DFT-r2SCAN predicts that Li2TiO2F (space group P-3m1, no. 164) has a formation energy of -2.94 eV per atom.
r2SCAN+rVV10 gives InGeTe3 (space group P-31m) a density of 5.90 g/cm³, an energy above competing phases of -24 meV/atom and a cohesive energy of 3.09 eV/atom.
r2SCAN+U gives W17O47 (space group P2/m, no. 10) a formation energy of -2.18 eV per atom.
DFT-PBEsol predicts that RuO2 (space group P42/mnm) has a formation energy of -1.11 eV per atom. In the lab, it shows a formation enthalpy of -306 kJ/mol (tetragonal, 298 K).
DFT-r2SCAN gives the (211) surface of cubic BaFeO3 (space group Pm-3m) an adsorption energy of H by r2SCAN of -1.283 eV, an adsorption energy of CO by r2SCAN of -0.24 eV and an adsorption energy of H less that of CO by r2SCAN of -1.04 eV.
r2SCAN+rVV10 gives HgAl4P4Se (space group R3m, no. 160) a formation energy of -0.62 eV per atom.
DFT-r2SCAN gives Ag8Hg3Ge4MoO16 (space group C2) a calculated band gap of 0.29 eV.
DFT-HSE06 predicts that Mg3Hg12NiSe16 (space group Fmm2, no. 42) has a calculated band gap of 0.68 eV.
r2SCAN+U+rVV10 predicts that Cs2Mn2Cl7 (space group Cmmm, no. 65) has a volume of 30.1 Å³ per atom.
DFT-r2SCAN predicts that CuSbSe (space group Pnma) (elements: metals) has an energy of the cheapest swap of two unlike atoms of 1.29 eV.
DD-r2SCANH gives MgB9N (space group R-3m, no. 166) an excess of the least direct gap over the band gap by DD-r2SCANH of 0.04 eV.
r2SCANh predicts that Cu8In7RhSe8S8 (space group C2, no. 5) has a density of 5.37 g/cm³ and an energy above competing phases of 52 meV/atom.
RPA, on RPBE's structures predicts that the Ag4Cd3Sn(100) surface (space group Pmma, no. 51) (remark: relaxed again to a volume 9% larger than its try's) has an adsorption energy of CO in the RPA of -0.04 eV.
DFT-r2SCAN gives Ta2NbRe (space group Fm-3m, no. 225) a shear modulus of 74 GPa and a Young's modulus of 202 GPa.
G0W0 with spin-orbit coupling gives Sr8As5Br (space group I-4) a calculated band gap of 2.18 eV.
r2SCAN+rVV10 gives YPd3Al2 (space group P63/mmc) a bulk modulus of 131 GPa.